Ge (Fd-3m) with Bi on 0.781% of the Ge sites (3.4×10²⁰ cm⁻³), periodic array of neutral dopants, at the undoped r2SCAN lattice, no spin-orbit coupling, conduction band edge taken at L / LAK on r²SCAN geometries (remark: not checked against measurements; the mass is rough, as the band is strongly mixed) / Fermi-surface band velocity as a fraction of the undoped band's, corrected for folding by the dopant superlattice 0.95
gaseous BH2(OSiMe3), name: (trimethylsiloxy)borane / B2GP-PLYP-D3(BJ)//ωB97X-D3(BJ) (remark: not checked against measurements) / vertical IP 10.35 eV / IP_ad 9.49 eV
Si(001)-(2×1):H surface, band of the twist of GeH2 bonded to two Si (mixed with the wag of GeH2 bonded to two Si; 2 modes per cell) at the reacting site before the step H* + H* → H2(g) (with one atom from each of two neighbouring top atoms that aren't dimerised (GeH-H and GeH-H); each site atom also has an outer H), simulation cell of 2.4 nm² / r²SCAN+rVV10 / harmonic wavenumber of the lowest mode in the band 564 1/cm / ν̃_harm of the band's highest-wavenumber component 574 1/cm
bare Ru(0001), C atom (bonded to H and 2 C, and to Ru of the surface; one of 2 alike) of intact adsorbed thiophene, coverage 0.99 per nm² / r²SCAN on r²SCAN+rVV10 geometries (remark: at best metastable, as a reacted form is lower) / C Bader charge (ground state) -0.10 e / final-state partial charge on C from Bader analysis, including the charge of the core hole -1.19 e / ΔN_Bader of the adsorbate (core-hole state minus ground state, overestimates charge transfer) 0.85
Si-terminated C54 TiSi2(111) with a flat, clean surface, cut with its top layer 0.28 Å above the next (Si) layer, primitive surface cell, with a the shortest axis and c the longest / r²SCAN / first interlayer spacing relaxation (negative if contracted) 21.1 %
HF adsorbed on bare monoclinic ZrO2(-111), coverage 0.75 per nm², intact / RPBE-D3//r²SCAN+rVV10 (remark: not checked against measurements; at best metastable, as a reacted form is lower in r2SCAN+rVV10) / E_slab+ads − E_slab − E_ads,free -0.19 eV
4H-silicon carbide, interstitial Sn diffusion, path: the lowest for long-range travel within one plane, charge +2 / GGA-PBEsol (remark: a rival form or path lies close; not checked against measurements) / ΔV_m (> 0 if the migration barrier rises under compression) 2.4 Å³ / rate of change of the diffusion barrier with equibiaxial tensile strain in the (001) plane -168 meV/% / min. dE_m/dε over orientations (uniaxial stress ∥ [100], tensile ε > 0) -128 meV/% / highest change in migration barrier per unit tensile strain over all orientations, uniaxial stress along [100] 59 meV/%
Zn and Ge co-doped wurtzite AlN (12.5% and 12.5% of cation sites, respectively), unstressed, disorder represented by a single Al₃₆Zn₆Ge₆N₄₈ quasirandom cell / HSE (remark: this method missed its lab check) / computed band gap (counting any defect levels) 3.45 eV
parallel-aligned WSe₂ bilayer undergoing in-plane interlayer translation from AbA BcB to AbA CaC registry, biaxial strain of -1%, stacking sequence read from the bottom up, capital letters denote anions / optB86b-vdW (remark: not checked against measurements; sensitive to the choice of valence shells) / interlayer E_bind 24.77 meV/Å² / sliding barrier ΔE 15.10 meV per unit cell / energy barrier per unit area for interlayer sliding 1.637 meV/Å² / critical shear stress for interlayer sliding 440 MPa
Bi₂Zr (space group #58), DFT-r2SCAN optimised structure, c_0 < a_0 < b_0 / LAK + Boltzmann transport with a constant mean free path (remark: not checked against measurements; without dispersion, so weakly bound layers or chains may lie too far apart) / Δρ_⊥/ρ_0 (orbital, averaged over three axes, Bλ = 100 T·nm) 5.3 % / Δρ_⊥/ρ_0 (orbital, averaged over three axes, Bλ = 1000 T·nm) 120 % / orbital Δρ_∥/ρ_0 averaged over three axes at Bℓ = 100 T·nm 1.9 % / orbital Δρ_∥/ρ_0 averaged over three axes at Bℓ = 1000 T·nm 18 %
a free-standing (001) film of 6 cation layers cut from polar orthorhombic (Pca21) HfO2, polar axis c, at -3% biaxial strain, bare, faces named by its polarization as cut / r²SCAN on r²SCAN+rVV10 geometries (remark: not checked against measurements) / E_bulk(parent crystal, same strain) − E_bulk(monoclinic P21/c, unstrained) 176.8 meV per cation
a-InGaO (In:Ga = 2:1), Ga atom (with a share of the trapped electrons; neighbours O at 1.86, 1.89 and 1.90 Å; nearest metal In at 2.64 Å; 2.92 Å from the defect) at an O vacancy holding one H (charge -1; as H on metal; the missing O was bonded to 2 In and 1 Ga; nearest metals In at 1.8 Å, In at 2.2 Å, Ga at 2.9 Å, Ga at 3.2 Å and Ga at 3.2 Å) / r²SCAN (remark: such values missed their lab check; a learned potential made the glass; it may ionize in a larger cell; metals trap two of the electrons, and in HSE06 such forms are almost never as stable as charge +1) / C_Q(⁷¹Ga) -8.4 MHz / quadrupolar asymmetry 0.49
6-atom Ir cluster on TiN(111), with a full layer of O in the places of the next N, and H on one O in three, most stable structure located, not reacted with the substrate / r²SCAN+rVV10 (remark: this method missed its lab check; a larger cell may hold a lower, longer shape; rests on an intact structure that is metastable against reacting with the surface; the program warned about an electronic state; an idealized termination) / binding energy of one atom to the rest of the adsorbed cluster, relative to an isolated adatom (positive if bound) 4.52 eV
gas-phase dissociation Cu(OH)(Me-amd) → Cu(OH) + Me-amd, Me-amd: N,N'-dimethylacetamidinato / B2GP-PLYP-D3(BJ)//ωB97X-D3(BJ) (remark: not checked against measurements) / BDE at 0 K 2.24 eV
gaseous TaO, name: tantalum monoxide / ωB97X-D3(BJ) / Hirshfeld charge on Ta 0.37 e / Hirshfeld charge on O -0.37 e / integrated spin density on the Ta atom (Hirshfeld partitioning) 1.02 / integrated spin density on the O atom (Hirshfeld partitioning) -0.03
α-cristobalite SiO₂(101) surface with 4.9 single silanol groups/nm², reaction O-SiH3* + H → O-SiH2* + H2 (hydrogen abstraction by a radical; following O-H* + SiH3(NiPr2) → O-SiH3* + HNiPr2; the grafted Si is bonded to one O of the surface), simulation cell of area 1.63 nm² / HSE06-D3(BJ)//r²SCAN+rVV10 with a CCSD(T) cluster correction (remark: not checked against measurements; no other adsorption site was searched) / energy change on reactant adsorption (adsorbed minus separated) -0.03 eV
Cu (copper) (space group #225), Ni_Cu + O_i defect complex, supercell of 108 sites, pair distance 4.03 Å, 1 shared host neighbour, O with 6 neighbouring Cu / RPBE on rescaled r²SCAN geometries (remark: not checked against measurements) / E_b (positive if bound) -0.008 eV
amorphous Si3N4 with 4.3 NH2 and 4.3 NH per nm², reaction N-H* + Hf(OiPr)4 → N-Hf(OiPr)3* + iPrOH (Hf(OiPr)4 = tetraisopropoxohafnium), 2.33 nm² cell, gas at 10 Pa / transition-state theory on HSE06-D3(BJ)//r²SCAN+rVV10 (remark: r2SCAN+rVV10 missed its lab check on sticking probabilities; its edge-sharing tetrahedra may be unusually reactive; one patch of a glass that a learned potential made; the slab has a lower form) / log10 of the net rate per site in s⁻¹ at 150 °C, for this reaction in the absence of competing ones 3.6 / log10 of the net rate per site in s⁻¹ at 250 °C, for this reaction in the absence of competing ones 4.0 / log10 of the net rate per site in s⁻¹ at 350 °C, for this reaction in the absence of competing ones 3.6 / log10 of the net rate per site in s⁻¹ at 450 °C, for this reaction in the absence of competing ones 2.5
gas-phase reaction SnF4(NMe3) → SnF4 + NMe3 / a collision-limit estimate on ωB97M-V//PBE0-D3(BJ) (remark: not checked against measurements) / log₁₀ of the upper-bound high-pressure-limit rate coefficient in s⁻¹ at 200 °C 3.1 / log₁₀ of the upper-bound high-pressure-limit rate coefficient in s⁻¹ at 300 °C 5.8 / log₁₀ of the upper-bound high-pressure-limit rate coefficient in s⁻¹ at 400 °C 7.7
the gas-phase ion-pair formation e⁻ + HfHF2 → HfHF⁺ + F⁻ + e⁻ / ωB97M-V//ωB97X-D3(BJ) (remark: not checked against measurements) / E_th (thermochemical, 0 K) 10.84 eV
gas-phase dissociation iPrCp⁻ → C5H4⁻ (SMILES [C]1C=CC=C1) + iPr, parent molecule: isopropylcyclopentadienyl radical / ωB97M-V//ωB97X-D3(BJ) (remark: not checked against measurements) / dissociation energy at 0 K 4.36 eV
ligand-exchange pathway from Ni(CH₂CHCH₂)₂ + AlCl₃ to Ni(CH₂CHCH₂)Cl + Al(CH₂CHCH₂)Cl₂ in the gas phase / ωB97X-D3(BJ) / length of the newly formed Ni–Cl bond in the first product 2.08 Å / Mayer bond order (MBO) of the newly formed Ni–Cl bond in the first product 0.92 / Hirshfeld atomic charge of nickel in product 1 0.16 e / Al-C distance (new bond, second product) 1.94 Å / Mayer bond order between the newly bonded Al and C atoms in the second product 1.52 / Hirshfeld (stockholder) charge on the second product's Al atom 0.48 e
gas-phase dissociative electron attachment e⁻ + AsH2(OSiMe3) → AsH2⁻ + OSiMe3 / ωB97M-V//ωB97X-D3(BJ) (remark: not checked against measurements) / E_th (thermochemical, 0 K) 2.21 eV
a-InGaZnO (In:Ga:Zn = 3:1:2), In atom (with a share of the trapped electrons; neighbours O at 2.19, 2.19 and 2.23 Å; H at 2.33 Å; nearest metal In at 3.02 Å; 2.1 Å from the defect) at an O vacancy holding one H (charge -1; as H on metal; the missing O was bonded to 2 In, 1 Ga and 1 Zn; nearest metals Zn at 1.9 Å, Ga at 2.0 Å, In at 2.1 Å, In at 2.4 Å and Ga at 3.4 Å) / HSE06 on r²SCAN geometries (remark: such values missed their lab check, which had only other elements; a learned potential made the glass; it may ionize in a larger cell; metals trap two of the electrons, and in HSE06 such forms are almost never as stable as charge +1; the sign means little, as η is near 1) / ¹¹⁵In C_Q -161 MHz / quadrupolar asymmetry 0.95
gaseous Mg(SiH3)Cl⁻, doublet, anion of: chloro(silyl)magnesium / ωB97X-D3(BJ) / zero-point vibrational energy 0.655 eV / lowest vibrational frequency in the harmonic approximation 40 1/cm / highest harmonic vibrational frequency 2098 1/cm
NiAl (nickel monoaluminide) (space group #221), Br in an interstitial position (Brᵢ), most favorable position, Br surrounded by 4 Ni and 4 Al atoms, supplied by HBr decomposition with H₂ evolution / PBEsol on rescaled r²SCAN geometries (remark: not checked against measurements; the small cell strains the interstitial, raising its energy) / E_sol (no ZPE) 7.52 eV / solution energy with zero-point vibrational energy (ZPVE) evaluated at the r2SCAN level 7.53 eV
hydroxylated anatase TiO₂(001) with a terminal OH coverage of 4.7 per nm², in which 4.7 OH per nm² have been replaced by Br, cell area 1.28 nm² / rev-vdW-DF2//r²SCAN+rVV10 / vacuum potential energy step change from the unmodified surface, relative to the deep-slab potential 0.61 eV
hydrogenated silicon nitride glass (SiN:H, H atomic fraction 20%) represented by Si₄₄N₆₂H₂₆, reaction Si-H + H2S → Si-SH + H2 of one molecule with one Si-H bond, for one typical Si–H bond of length 1.48 Å, with Si bound to 2 H and 2 N and the departing H bound to 1 Si / r²SCAN+rVV10 (remark: the glass is a bond-switching model; other bonds change too) / zero-point energy correction to the pre-reaction complex energy (relative to the free gas and the empty glass) 0.15 eV / transition-state ΔZPE with respect to the free molecule and the bare glass 0.05 eV
an isolated pair of neutral Mn and Ba atoms, lowest electronic state found, spin-unrestricted / scalar-relativistic MP2 (remark: less sure, as one determinant describes the pair poorly; unlike r2SCAN's) / N↑ − N↓ at 2 Å separation 1
elementary step BH₂N(C(CH₃)(NCH(CH₃)₂))(CH(CH₃)₂)* → BH₂* + iPr-AMD* over Co(0001), iPr-amd: N,N'-diisopropylacetamidinate / RPBE//rev-vdW-DF2 / E_a,app (from the gas-phase reactant) 1.15 eV
Ag adsorbed on free-standing monolayer 1T-SnS₂ / HSE (remark: depends on the cell's size; not checked against measurements) / binding energy of the free neutral atom to the sheet (positive if bound) 1.19 eV
GaAs (001) (clean, c(4x4) beta reconstruction), reaction 2 As (top layer) → As2(g) + a dimer vacancy (desorption of a group V dimer) at the two atoms of one dimer (bare As and bare As), central member of a block of dimers, supercell area 1.28 nm² / HSE06-D3(BJ)//r²SCAN+rVV10 (remark: not checked against measurements; for the first to leave a perfect terrace) / energy of reaction to the separated products 5.25 eV